DFT results

With r2SCAN+rVV10, we obtain for wurtzite ZnO with Be on 8.33% of the cation sites ((0001) film at -2% biaxial strain, one quasi-random Zn44Be4O48 cell, lowest unconstrained path found for polarization reversal in 48 formula units) a volume per cation at the transition state of 22.46 Å³, a ratio of lattice constants c/a at the transition state of 1.717 and a theoretical bandgap energy (at the transition state) of 1.40 eV. With r2SCAN on r2SCAN+rVV10 geometries, we obtain for a Cl atom (in C2H6ClSi; bonded to Si) of reacted SiMe2Cl2 (split into C2H6ClSi (on O) and Cl (on Al)) on bare alpha-Al₂O₃ (0001) (adsorbate coverage of 0.73 per nm²) (remark: other products may be lower) a Bader effective charge of chlorine in the ground state of -0.77 e, a Bader charge on Cl in the core-hole state, including the charge of the hole of 0.01 e and an adsorbate Bader electron gain in the core-hole state (overstates charge transfer) of 0.11. With r2SCAN molecular dynamics, we obtain for a primary Al recoil in aluminium antimonide (space group F-43m, #216) (coordination 4 Sb, 144-atom box, 0 K, recoil angle ≈3° to [111] and 3° to a PKA-to-neighbor bond vector, impact parameter b = 0.1 Å for Sb 2.7 Å ahead) (remark: not checked against measurements; from the kinematics of one head-on collision with a free atom) a threshold Xe ion energy for any lasting displacement damage of 22.1 eV and a minimum incident electron energy to transfer the threshold displacement energy (any surviving defect) of 136 keV. Calculations on an I atom (bonded to Ti, and to Si of the surface) of intact adsorbed TiI4 on CoSi₂(111) (bare, Si-Co-Si termination) (adsorbate coverage of 0.91 per nm²) with RPBE ΔSCF on r2SCAN+rVV10 geometries (remark: its lab check passed, but had no case like this; partly dissociated, with a bond stretched by over 18%; at best metastable, as a reacted form is lower) yield an I 3d5/2 core-level binding energy (CLBE, Fermi-level reference, aligned to one measured peak) of 619.45 eV. With PBEsol on HSE06 geometries, we obtain for Mo replacing Ti (MoTi) in rutile (titania) (charge 0, spin 1, about C2h symmetry, nucleus: Ti with 6 O at 1.93 to 2.00 Å, 3.59 Å from the atom with the most spin, mean of 2 alike) (remark: hardly checked against measurements for such a metal) a ⁴⁷Ti isotropic hyperfine coupling constant of -2.13 MHz and an A_dip(⁴⁷Ti) (A∥ = A_iso + 2A_dip) of -0.35 MHz. With r2SCAN+rVV10, we obtain for the reaction O-H* + Ta(NMe2)5 → O-Ta(NMe2)4* + HNMe2 (first ligand exchange) on hydroxylated m-ZrO₂(001), OH_br density = 7.5 nm⁻² (br = bridging) (A = 1.07 nm² per surface cell) (remark: crowded by its periodic images) a QTAIM (Bader) charge of the reacting H atom at the transition state of 0.59 e, a QTAIM (Bader) charge of the reacting Ta atom at the transition state of 2.72 e and a QTAIM (Bader) charge of the reacting N atom at the transition state of -1.22 e. Calculations on the (10-16) symmetric tilt boundary about the [1-210] axis in hexagonal close-packed Hf with r²SCAN yield a largest interstitial void radius, measured to the nearest nucleus of 2.32 Å. With r2SCAN ΔSCF on r2SCAN+rVV10 geometries, we obtain for a Zr atom (in C9H24N3Zr; bonded to 3 N, and to 2 O of the surface) of the adsorbed product of the step O-H* + Zr(NEtMe)4 → O-Zr(NEtMe)3* + HNEtMe on amorphous Ta₂O₅ surface with OH at an areal density of 4.7 nm⁻² (adsorbate coverage of 0.79 per nm²) (remark: its lab check passed, but had no case like this; one small patch, and a learned potential made the glass; the surface is metastable, as it has a lower form; its calibration, in a metal, may not carry over; the product may have lower forms; less sure for a transition metal in a compound) a Zr 3d5/2 binding energy (referenced to the vacuum level of the adsorbate-free surface, calibrated to one measured line) of 185.32 eV. Calculations on PH₃/Nb(110), clean surface (molecular adsorbate, areal density 0.81 nm⁻²) with r2SCAN+rVV10 (remark: partly dissociated, with a bond stretched by over 18%; at best metastable, as a reacted form is lower in r2SCAN+rVV10) yield a shortest P(adsorbate)-Nb(surface) bond length of 2.49 Å, a shortest H(adsorbate)-Nb(surface) bond length of 1.91 Å and a largest Δd(P-H) on adsorption of 0.257 Å. Calculations on the bound vacancy–iodine pair in wolfram (space group Pm-3n, #223) (energetically most favorable W site, I adjacent to 14 W) with r²SCAN yield an I Bader charge of -0.51 e and a QTAIM atomic basin volume of I of 19.6 Å³. Calculations on interstitial H in amorphous In2O3 (180-atom sample no. 4, Fermi level at the conduction band minimum, against ½H2) with HISS (remark: a learned potential made the glass; the activation energy is too high, to judge by measurements) yield a formation energy of the most stable site plus percolation barrier for migration, charge +1 of -0.07 eV. With HSE, we obtain for C on O's site with added H near the interface of amorphous HfO2 on amorphous InGaZnO4 (0.9 Å into the amorphous InGaZnO4 from interface 1) (remark: one site in one model; the glass itself may hold the carrier; the passivant doesn't stay bonded at the defect; includes a wider rearrangement of the stack; an unsure charge correction; its depth differs with its charge; this method missed its lab check) a (+7/+5) charge transition level above the VBM of amorphous InGaZnO₄ of 1.86 eV.